Calculated properties

* Mg2 S5 Se2 Sn5 [R3m], biaxially strained by -1.6% in the (10-10) plane: r2SCAN meta-GGA unit cell dimension a 4.052 Å, unit cell dimension c 69.06 Å, density ρ 4.950 g/cc, nearest-neighbor distance averaged over all atoms 2.802 Å, d_min(Sn–first shell) 2.855 Å, longest center-to-vertex distance in the Sn coordination polyhedron 2.955 Å
* L12 Ni3Sn [Pm-3m], +1.2% uniaxial strain along [001]: MS-B86bl average vF 1.474 10⁵ m/s, elastic strain energy 0.827 meV atom⁻¹, stress along the uniaxial loading direction (positive for tension) 1.970 GPa
* Ag4 Cd1 O8 Zn1 [F-43m]: DFT (PBEsol) (remark: doubtful: the cells may be in different spin or electronic states, so their differences needn't come from the stated change) reflectivity at 589 nm 50.91 %, RI at 589 nm 2.799, extinction coefficient κ (λ = 589 nm) 2.894, RI at 193 nm 1.210, extinction coefficient κ (λ = 193 nm) 0.571
* Mo1 Pt1 Rh2 [Pmm2], +2.25% [010] uniaxial strain: DFT (PBEsol) average volume per atom 14.4 Å^3/atom